At the GGA-PBEsol level, neutral antisite Si on the Al sublattice (8-fold site) in Al$_4$Fe$_5$Si (P4/mmm) (vs. pure elements, 40 atoms/cell) (remark: doubtful) shows a formation enthalpy of -0.89 eV.
According to rVV10, a N dopant on a S site in Sn$_2$ZrSSe$_5$ (Cm) (with 25% nitrogen) has an average DOS within approximately ±0.4 eV of the Fermi level of 0.409 states/eV per atom.
At the HSE06 hybrid DFT level, InHgCuTe$_3$(010) (Cm) (11.1 Å thick film) shows a theoretical smallest valence-to-conduction band gap at the same k-point of 1.331 eV.
According to DFT-LDA, Ag$_3$BrI$_2$(010) (Imm2) (6.7 Å thick film) has an EA of 4.03 eV.